DFT results

According to HSE06, tetragonal NaPtPS4 in I4/mcm has a calculated E_gap of 2.7 eV.
At the r2SCAN0 level, tetragonal BiSeO in I4/mmm (uniaxial ε_[001] = +2%, ε_⊥ = 0) shows a calculated E_gap of 2.0 eV.